Simulation summary

[DFT (r2SCAN)] LuMo6Se8 in R-3: partial DOS of Lu 5d states at E_F per eV and Lu atom = 0.18, partial DOS of Lu 4f states at E_F per eV and Lu atom = 0.001, partial DOS of Mo 4d states at E_F per eV and Mo atom = 0.80, partial DOS of Se 4p states at E_F per eV and Se atom = 0.25